Simulation summary

the GaAs0.875P0.125–Al0.125Ga0.875As0.875P0.125 heterointerface (substrate: GaAs(001)) was studied in HSE06 + SOC, where its CBO (second layer − the first layer) equals 0.0655 eV, its VBO (first layer − the second layer) equals 0.0726 eV, its calculated E_g(first layer) equals 1.40 eV and its calculated E_g(second layer) equals 1.54 eV. the Al0.0625Ga0.9375As0.3125P0.6875–Al0.375Ga0.625As0.75P0.25 heterointerface (substrate: Al0.375Ga0.625As0.75P0.25(110)) was studied in HSE06 + SOC, where its CBO (second layer − the first layer) equals 0.0561 eV, its VBO (first layer − the second layer) equals 0.0256 eV, its calculated E_g(first layer) equals 1.88 eV and its calculated E_g(second layer) equals 1.97 eV.